crystal & symmetry & case & measured & functional & remark & result \\
\hline
AgMg$_2$ intermetallic & P6$_3$/mmc & - & - & PBEsol & - & average DOS within approximately ±0.4 eV of the Fermi level 0.318 states/eV per atom; ω$_{max}$(Γ) of the simulation cell 458.8 cm-1 \\
Al$_5$InN$_6$ (aluminum indium nitride) & P31m & (10-10) face, film thickness 9.6 Å & - & HSE06@PBE & - & valence band maximum below the vacuum level 6.92 eV \\
SnGe3Si2N8 & Pm & In substituting for Si (site 1 of 2), 1 in 4 & - & PBEsol & doubtful & total spin moment m$_s$ of the cell 0.496 Bohr magnetons; highest spin moment of any atom 0.182 Bohr magnetons \\
KCoO2 & Cmme & Sn substituting for Co, 1 in 8 & - & LDA & doubtful: the moment doesn't fit the electron count, so bands are partly filled on this k-mesh & total spin moment m$_s$ of the cell 3.529 Bohr magnetons; highest spin moment of any atom 2.251 Bohr magnetons \\
Sr2Ca2Al6O13 & Fmm2 & - & - & r2SCAN & doubtful: it includes the strain energy of another functional's geometry & E$_{form}$ -3.32 eV/atom \\
Ge2SeTe & P21/m & sheet, 1 layer & - & rev-vdW-DF2 & - & E$_{form}$ -0.09 eV/atom \\
(100)-oriented ordered Ge$_{0.8}$Si$_{0.2}$ surface & C2/m & hydrogen-terminated film, 17.4 Å thick & - & WC & - & valence band maximum below the vacuum level 4.34 eV \\
Cs2PtBr6 & - & (110) film, about 8 Å thick (on the ordered crystal's own axes), with Cl for the outermost Br & - & PBE & - & electron affinity (EA) 4.63 eV \\
LuScSiGeO7 & P1 & - & - & vdW-DF & doubtful: it includes the strain energy of another functional's geometry & E$_{form}$ -2.95 eV/atom \\
ordered Mg$_{0.5}$Cd$_{0.5}$Te & R3m & (0001) biaxial strain ε = -2% (a {111} plane of the underlying cubic structure) & - & AM05 & - & computed largest gap near E$_F$ 1.375 eV; computed energy gap between occupied and unoccupied states 1.375 eV \\
(100)-oriented Mo$_2$Ti$_2$CN surface & I-4m2 & film thickness 8.4 Å & - & r²SCAN+rVV10 & - & average DOS within approximately ±0.2 eV of the Fermi level 0.669 states/eV per atom \\
hafnium(IV) selenide & P6$_3$/mmc & atomically thin sheet, 2L & - & PBE & - & electron affinity (EA) 5.57 eV \\
ordered Mg$_{0.5}$Zn$_{0.5}$O & P3m1 & $\mathrm{Vac_{Mg}}^{0}$ center (site 3 of 3), 36-atom cell, chemical potentials of the pure elements & - & optB88-vdW & doubtful: it includes the strain energy of another functional's geometry & formation energy 8.98 eV \\
Li$_3$Ag intermetallic & P6$_3$/mmc & (0001) face, film thickness 11.6 Å & - & RPBE & - & computed band gap 0.00 eV \\
ordered KCl$_{0.75}$Br$_{0.25}$ & R-3m & $\mathrm{Ba_{K}}$ center (next to 6 Cl), +1% equibiaxial strain in (0001) ∥ cubic {111}, replacing 1 in every 16 & - & PET-MAD-S 1.6 (machine-learned potential) & - & substitution energy E$_{sub}$ -0.59 eV \\
CsCdIBr2 & P4/mmm & - & - & r2SCAN & doubtful: the cell and its end members may not have kept one structure & energy relative to the composition-weighted average of CsCdBr$_3$ and CsCdI$_3$ in their Pm-3m forms 10.49 meV/atom \\
Fe & Im-3m & (110) surface, 13.6 Å film & work function 5.05 eV (bcc, single crystal, (110) face) & LDA & - & work function φ 5.24 eV \\
YSc$_2$AlN$_4$ (yttrium scandium aluminum nitride) & Pmm2 & - & - & LDA & - & computed band gap 0.22 eV \\
Ca2WMoO8 & C2 & N substituting for O (site 1 of 4), 12.5% N & - & PBE0@PBE & - & computed energy gap between occupied and unoccupied states 2.664 eV; total spin moment m$_s$ of the cell 1 Bohr magnetons; highest spin moment of any atom 0.248 Bohr magnetons \\
CeNiAs (cerium nickel arsenide) & P6$_3$/mmc & (11-20) face, film thickness 8.1 Å & - & PBEsol & - & highest spin moment of any atom 0.792 Bohr magnetons \\
CoCu$_2$ intermetallic & - & film with its surfaces parallel to the (001) planes, roughly 11 angstroms thick & - & BLYP & - & work function φ 4.34 eV \\
(11-20)-oriented ordered Cd$_{0.5}$Hg$_{0.5}$Se$_{0.25}$Te$_{0.75}$ surface & R3m & film thickness 4.6 Å & - & r2SCAN & - & computed band gap 1.81 eV \\
ordered Mg$_{1.5}$Cd$_{0.5}$PbO$_4$ & R-3m & - & - & MACE-MPA-0 (machine-learned potential) & - & volume 13.1 Å3/atom \\
TiSSe & P3m1 & - & - & PBE+D3(BJ) & - & E$_{form}$ -1.27 eV/atom \\